Formula & Symmetry & Case & Method & Remark & 50% accumulation frequency of the lattice thermal conductivity [THz] & MFP at the 50% point of the phonon thermal conductivity accumulation function [nm] \\
\hline
cubic diindium trioxide & - & Hf replacing In, In position of site symmetry C2, defect charge +1, defect density 1E20/cm³, 300 K, BTE-RTA, electron-phonon scattering not included & r2SCAN + T-matrix and Boltzmann transport & this method missed its lab check on dopants that give free carriers; the defect's scattering is probably a little low & 1.5 & 120 \\
3C-carborundum & - & Be replacing C, 1E20 defects/cm3 of charge +4, Be shifted off its lattice site (interstitial-like, adjacent vacancy), no phonon scattering by carriers, single-mode RTA, 300 K & HSE06 (partly with r2SCAN force constants) + T-matrix and Boltzmann transport & the same calculation in r2SCAN missed its lab check on dopants that give free carriers; the defect's scattering is probably a little low; may not be converged in the phonon mesh; from a small supercell, whose images affect the defect strongly & 2.1 & 2700 \\
zinc-blende GeSi & F-43m & Cu on Ge's site, ordered model, charge -1, no free-carrier scattering, 1e20 defects/cm³, 300 K, relaxation-time approximation & r2SCAN + T-matrix and Boltzmann transport & this method missed its lab check on dopants that give free carriers; rough, as its electronic state depends on the k-points; the real, disordered material conducts heat much less well; sensitive to a small gap between the defect's levels & 2.8 & 81 \\
alpha-gallium sesquioxide & R$\bar{3}$c, rhombohedral & Na replacing Ga, -2 charge state, 1 × 10²⁰ defects per cm³, at 300 K within the relaxation time approximation, excluding scattering by free carriers & r2SCAN + T-matrix and Boltzmann transport & this method missed its lab check on dopants that give free carriers; the defect's scattering is probably a little low & 2.5 & 68 \\
cubic carbon (C) & Fd$\bar{3}$m, cubic & substitutional Zr impurity, 1e20 neutral defects per cm³ at 300 K, in the relaxation time approximation & r2SCAN + T-matrix and Boltzmann transport & this method missed its lab check & 10 & 140 \\
baddeleyite-type hafnium(IV) oxide & - & oxygen monovacancy (V_O), threefold O site, neutral, 1e20 defects/cm³, 300 K, relaxation-time approximation & HSE06 (partly with r2SCAN force constants) + T-matrix and Boltzmann transport & the same calculation in r2SCAN missed its lab check; the host's anharmonic force constants fit less well than usual; a lower structure may have been missed; this charge state may not be the stable one & 2.2 & 38 \\
zinc blende indium monophosphide & - & F replacing P, within the RTA at T = 300 K, neutral vacancy-interstitial-type complex with fluorine off-center, concentration 1x10^20 cm^-3 & PBEsol (partly with r2SCAN force constants) + T-matrix and Boltzmann transport & the same calculation in r2SCAN missed its lab check; rough, as an atom is too loosely held to be harmonic & 0.71 & 430 \\
ZB gallium monoarsenide & - & H replacing As, charge state +2, off-center H, free-carrier scattering neglected, defect concentration 1×10²⁰ cm⁻³, 300 K, RTA & PBEsol (partly with r2SCAN force constants) + T-matrix and Boltzmann transport & the same calculation in r2SCAN missed its lab check on dopants that give free carriers; the defect's scattering is probably a little low; rough, as an atom is too loosely held to be harmonic & 1.8 & 27 \\
periclase (magnesium monoxide) & - & B interstitial defect, +3 charge state, 1 × 10²⁰ defects per cm³, at 300 K within the relaxation time approximation, excluding scattering by free carriers & HSE06 (partly with r2SCAN force constants) + T-matrix and Boltzmann transport & the same calculation in r2SCAN missed its lab check on dopants that give free carriers; the defect's scattering is probably a little low & 5.0 & 33 \\
cubic aluminium antimonide & - & Cu replacing Al, -2 charge state, 1 × 10²⁰ defects per cm³, at 300 K within the relaxation time approximation, excluding scattering by free carriers & r2SCAN + T-matrix and Boltzmann transport & this method missed its lab check on dopants that give free carriers; the defect's scattering is probably a little low & 1.4 & 280 \\
diamond cubic Si & Fd-3m & C on Si's site, neutral, 1e20 defects/cm³, 300 K, relaxation-time approximation & r2SCAN + T-matrix and Boltzmann transport & this method missed its lab check & 2.0 & 1100 \\
zinc blende aluminium arsenide & - & La replacing Al, 1e20 neutral defects per cm³ at 300 K, in the relaxation time approximation & PBEsol (partly with r2SCAN force constants) + T-matrix and Boltzmann transport & the same calculation in r2SCAN missed its lab check; from a small supercell, whose images affect the defect strongly & 2.7 & 84 \\
hexagonal gallium mononitride & - & Al replacing Ga, 1e20 neutral defects per cm³ at 300 K, in the relaxation time approximation & r2SCAN + T-matrix and Boltzmann transport & this method missed its lab check & 2.5 & 700 \\
c-boron nitride & - & O interstitial defect, q = +1, 1 unpaired spin, defect density 1e20 cm⁻³, RTA at 300 K without phonon-carrier scattering & PBEsol (partly with r2SCAN force constants) + T-matrix and Boltzmann transport & the same calculation in r2SCAN missed its lab check on dopants that give free carriers; the defect's scattering is probably a little low; leaves out scattering by the defect's spin or reorientation; from a small supercell, whose images affect the defect strongly & 6.7 & 450 \\
wurtzite AlN & P63mc & interstitial Mo, neutral, 1e20 defects/cm³, 300 K, relaxation-time approximation & HSE06 (partly with r2SCAN force constants) + T-matrix and Boltzmann transport & the same calculation in r2SCAN missed its lab check; from a small supercell, whose images affect the defect strongly & 3.1 & 410 \\
zinc blende boron monophosphide & - & Li interstitial defect, +1 charge state, 1 × 10²⁰ defects per cm³, at 300 K within the relaxation time approximation, excluding scattering by free carriers & HSE06 (partly with r2SCAN force constants) + T-matrix and Boltzmann transport & the same calculation in r2SCAN missed its lab check on dopants that give free carriers & 4.9 & 730 \\
rhombohedral IGZO (ZnInGaO$_{4}$) & R3m, rhombohedral & As replacing In, ordered cell, defect charge +2, defect density 1e20 cm⁻³, relaxation time approximation at 300 K, scattering by free carriers not included & r2SCAN + T-matrix and Boltzmann transport & this method missed its lab check on dopants that give free carriers; the defect's scattering is probably a little low; the real, disordered material conducts heat much less well & 1.5 & 240 \\
zinc-blende InAs & F-43m & H on As's site, charge +2, H relaxed off the site, like an interstitial beside a vacancy, no free-carrier scattering, 1e20 defects/cm³, 300 K, relaxation-time approximation & PBEsol (partly with r2SCAN force constants) + T-matrix and Boltzmann transport & the same calculation in r2SCAN missed its lab check on dopants that give free carriers; the defect's scattering is probably a little low; the host's gap nearly or wholly closes in this functional & 0.70 & 210 \\
cubic boron monoarsenide & - & Ru replacing B, +1 charge state, 1 × 10²⁰ defects per cm³, at 300 K within the relaxation time approximation, excluding scattering by free carriers & PBEsol (partly with r2SCAN force constants) + T-matrix and Boltzmann transport & the same calculation in r2SCAN missed its lab check on dopants that give free carriers; from a small supercell, whose images affect the defect strongly & 4.3 & 210 \\
tetragonal rutile tin(IV) oxide & - & Sc replacing Sn, -1 charge state, 1 × 10²⁰ defects per cm³, at 300 K within the relaxation time approximation, excluding scattering by free carriers & PBEsol (partly with r2SCAN force constants) + T-matrix and Boltzmann transport & the same calculation in r2SCAN missed its lab check on dopants that give free carriers; the defect's scattering is probably a little low & 2.8 & 63 \\
rutile germanium(IV) oxide & - & F replacing O, +1 charge state, 1 × 10²⁰ defects per cm³, at 300 K within the relaxation time approximation, excluding scattering by free carriers & PBEsol (partly with r2SCAN force constants) + T-matrix and Boltzmann transport & the same calculation in r2SCAN missed its lab check on dopants that give free carriers; the defect's scattering is probably a little low & 3.8 & 60 \\
sapphire (aluminum(III) oxide) & - & F replacing O, +1 charge state, 1 × 10²⁰ defects per cm³, at 300 K within the relaxation time approximation, excluding scattering by free carriers & HSE06 (partly with r2SCAN force constants) + T-matrix and Boltzmann transport & the same calculation in r2SCAN missed its lab check on dopants that give free carriers; the defect's scattering is probably a little low & 4.7 & 55 \\
wurtzite ZnO & P63mc & Ta on Zn's site, charge +3, no free-carrier scattering, 1e20 defects/cm³, 300 K, relaxation-time approximation & HSE06 (partly with r2SCAN force constants) + T-matrix and Boltzmann transport & the same calculation in r2SCAN missed its lab check on dopants that give free carriers; the defect's scattering is probably a little low & 1.7 & 95 \\